DFT results

Task: estimate the SevenNet-l3i5+D3(BJ) (machine-learned potential) result for MgSrO2 (space group #123).
Answer: bulk elastic modulus 110 GPa

Task: estimate the PBEsol result for In2CuAg (space group #25).
Answer: bulk elastic modulus 77 GPa

Task: estimate the PBEsol result for TiTa2CN2 (space group #187).
Answer: bulk elastic modulus 311 GPa

Q: What does r²SCAN give for chalcopyrite GaAlAs2 (space group I-42d)?
A: The bulk elastic modulus is 75 GPa.

Q: What does PBE+D3(BJ) give for 2H-SnS2 (space group P-3m1) (at 3 GPa)?
A: The bulk elastic modulus is 59 GPa.
Measurements on SnS2 (P-3m1) at ambient pressure find a bulk modulus of 27.9 GPa.

Task: estimate the PBEsol result for zinc-blende AlP (space group F-43m) (-4.5% biaxial strain in the (001) plane).
Answer: bulk elastic modulus 104 GPa
When unstrained AlP (F-43m) is measured, the bulk modulus is 95 GPa.

Task: estimate the PBEsol result for Sr3Ga3Si2GeH3 (space group R3).
Answer: bulk elastic modulus 54 GPa

Q: What does r²SCAN give for ZnNaGe (space group #129)?
A: The bulk elastic modulus is 38 GPa.